ωB97X-D3(BJ) gives the transition state for the gas-phase silylation reaction Ga(CH3)3 + SiH2Cl2 → Ga(SiHCl2)(CH3)2 + CH4 (reaction path with spin multiplicity 1) a d(H–C) of the forming bond of 1.54 Å and a BO_Mayer(H–C) of the forming bond of 0.32.

ωB97X-D3(BJ) gives the reactant complex of the gas-phase protolysis Zn(C2H5)2 + CH3OH → Zn(C2H5)(CH3O) + C2H6 (singlet) a r_H–C (bond formed during the reaction) of 3.10 Å and a H-C MBO (bond formed on reaction) of 0.00.

ωB97X-D3(BJ) gives the product complex of the gas-phase protolysis Ru(EtCp)(dmpd) + CH3OH → Ru(CH3O)(dmpd) + EtCpH (singlet; EtCpH: 1-ethylcyclopentadiene, dmpd: 2,4-dimethylpentadienyl) a r_H–C (bond formed during the reaction) of 1.10 Å and a H-C MBO (bond formed on reaction) of 0.92.

ωB97X-D3(BJ) predicts that the gas-phase reaction Hf(CH3O)3Cp + Si(NH2)4 → Hf(NHSi(NH2)3)(CH3O)3 + CpH (second reactant: a molecular model of an amino group; surface modeled: silicon nitride) has a H-C bond length in the second product (bond formed by the reaction) of 1.11 Å and a second-product Mayer bond order for the newly created H–C bond of 0.92.

ωB97X-D3(BJ) predicts that the product-side complex in the gas-phase protolytic ligand exchange Co(CH2CHCH2)(CO)3 + HCl → CoCl(CO)3 + CH3CHCH2 (2S+1 = 1) has a r_H–C (bond formed during the reaction) of 1.10 Å and a H-C MBO (bond formed on reaction) of 0.96.

ωB97X-D3(BJ) predicts that the gas-phase reaction CH3CH2SH + Si(CH3)(OSiH3)3 → CH4 + Si(OSiH3)3(SCH2CH3) (second reactant: a molecular model of a methyl; surface modeled: a low-k organosilicate) has a H–C internuclear separation for the new bond in the first-listed product of 1.10 Å, a Mayer bond order (MBO) of the newly formed H–C bond in the first product of 1.00, a Si-S bond length in the second product (bond formed by the reaction) of 2.11 Å, a second-product Mayer bond order for the newly created Si–S bond of 1.16 and a net charge on the second product's reaction-site silicon from Hirshfeld population analysis of 0.52 e.

ωB97X-D3(BJ) predicts that the transition state of the gas-phase protolysis Si(CH3)3(N(CH3)2) + HCOOH → Si(CH3)2(N(CH3)2)(OCHO) + CH4 (reaction path with spin multiplicity 1) has a d(H–C) of the forming bond of 1.30 Å and a BO_Mayer(H–C) of the forming bond of 0.51.

ωB97X-D3(BJ) gives the transition state for the gas-phase protolysis reaction Al(CH3)3 + HCl → Al(CH3)2Cl + CH4 (reaction path with spin multiplicity 1) a d(H–C) of the forming bond of 1.68 Å and a BO_Mayer(H–C) of the forming bond of 0.18.

ωB97X-D3(BJ) predicts that the transition state for the gas-phase protolysis reaction Zn(C2H5)2 + HCl → Zn(C2H5)Cl + C2H6 (reaction path with spin multiplicity 1) has a d(H–C) of the forming bond of 1.56 Å and a BO_Mayer(H–C) of the forming bond of 0.23.

ωB97X-D3(BJ) predicts that the transition state of the gas-phase protolysis Rh(cod)Cp + HCOOH → Rh(HCOO)(cod) + CpH (singlet path; cod: 1,5-cyclooctadiene) has a d(H–C) of the forming bond of 1.40 Å and a BO_Mayer(H–C) of the forming bond of 0.45.

ωB97X-D3(BJ) gives the transition state of the gas-phase protolysis Pt(MeCp)(CH3)3 + HCl → Pt(MeCp)(CH3)2Cl + CH4 (singlet path, step 2 of 2) a r_H–C (bond formed during the reaction) of 1.14 Å and a H-C MBO (bond formed on reaction) of 0.75.

ωB97X-D3(BJ) gives the transition state of the gas-phase silylation WH2Cp2 + SiH4 → WH2(SiH3)Cp + CpH (singlet PES, step 1/2) a r_H–C (bond formed during the reaction) of 2.66 Å and a H-C MBO (bond formed on reaction) of 0.00.

ωB97X-D3(BJ) predicts that the transition state of the gas-phase reaction Al(CH3CH(CH3)O)(CH3)2 + Si(OOH)(OSiH3)3 → Al(OOSi(OSiH3)3)(CH3CH(CH3)O)(CH3) + CH4 (singlet path; second reactant: a molecular model of a hydroperoxide; surface modeled: silica) (remark: another of the model's groups binds in the highest saddle, which may lie too low) has a d(H–C) of the forming bond of 1.41 Å and a BO_Mayer(H–C) of the forming bond of 0.44.

ωB97X-D3(BJ) gives the reactant complex of the gas-phase reaction HfCpCl3 + HOSiH2OSiH2OH → Hf(OSiH2OSiH2OH)Cl3 + CpH (singlet; second reactant: a molecular model of a pair of neighbouring silanols; surface modeled: silica) a r_H–C (bond formed during the reaction) of 3.15 Å and a H-C MBO (bond formed on reaction) of 0.00.

ωB97X-D3(BJ) predicts that the transition state of the gas-phase reaction CoCp2 + Si(OH)(NH2)3 → Co(OSi(NH2)3)Cp + CpH (quartet path; second reactant: a molecular model of a silanol on nitride; surface modeled: silicon nitride) (remark: another of the model's groups binds in the highest saddle, which may lie too low) has a d(H–C) of the forming bond of 1.33 Å and a BO_Mayer(H–C) of the forming bond of 0.55.

ωB97X-D3(BJ) predicts that the gas-phase adduct of Al(C2H5)3 with CH3OH preceding protonolysis to Al(C2H5)2(CH3O) and C2H6 (2S+1 = 1) has a r_H–C (bond formed during the reaction) of 2.92 Å and a H-C MBO (bond formed on reaction) of 0.00.

ωB97X-D3(BJ) predicts that the transition state of the gas-phase reaction Hf(CH3O)(MeCp)2(CH3) + Si(OH)(NH2)3 → Hf(OSi(NH2)3)(CH3O)(MeCp)2 + CH4 (singlet path; second reactant: a molecular model of a silanol on nitride; surface modeled: silicon nitride) has a d(H–C) of the forming bond of 1.53 Å and a BO_Mayer(H–C) of the forming bond of 0.32.

ωB97X-D3(BJ) gives the reactant complex of the gas-phase reaction Ru(C2H5)Cp(CO)2 + Si(OH)4 → Ru(OSi(OH)3)(C2H5)(CO)2 + CpH (singlet; second reactant: a molecular model of a silanol, in a model with no Si-H; surface modeled: silica) a r_H–C (bond formed during the reaction) of 2.84 Å and a H-C MBO (bond formed on reaction) of 0.02.

ωB97X-D3(BJ) gives OsO4 + HCHO → OsO2(HCOO)(OH) (addition, gas phase) a product H-C distance for the bond that was broken of 3.47 Å, a Mayer bond order of the broken H-C bond in the product of 0.00, a distance between the newly bonded H and O atoms in the product of 0.97 Å, a Mayer bond index for the H-O bond formed in the product of 0.95, a distance between the newly bonded C and O atoms in the product of 1.20 Å and a Mayer bond index for the C-O bond formed in the product of 1.94.

ωB97X-D3(BJ) predicts that the transition state of the gas-phase protolysis Ni(CH2CHCH2)2 + HCl → Ni(CH2CHCH2)Cl + CH3CHCH2 (singlet path) has a d(H–C) of the forming bond of 1.55 Å and a BO_Mayer(H–C) of the forming bond of 0.28.

ωB97X-D3(BJ) predicts that the transition state for the gas-phase protolysis reaction Al(CH3)2Cl + HI → Al(CH3)ClI + CH4 (reaction path with spin multiplicity 1) has a d(H–C) of the forming bond of 1.70 Å and a BO_Mayer(H–C) of the forming bond of 0.17.

ωB97X-D3(BJ) gives the product complex of the gas-phase silylation NiCp2 + SiH4 → Ni(SiH3)Cp + CpH (triplet) a r_H–C (bond formed during the reaction) of 1.10 Å and a H-C MBO (bond formed on reaction) of 0.91.

ωB97X-D3(BJ) predicts that the gas-phase adduct of Al(CH3)3 with H2O2 preceding protonolysis to Al(CH3)2(OOH) and CH4 (2S+1 = 1) has a r_H–C (bond formed during the reaction) of 2.16 Å and a H-C MBO (bond formed on reaction) of 0.06.

ωB97X-D3(BJ) predicts that the transition state of the gas-phase silylation NiCp2 + SiH4 → Ni(SiH3)Cp + CpH (on the triplet surface) has a d(H–C) of the forming bond of 1.45 Å and a BO_Mayer(H–C) of the forming bond of 0.44.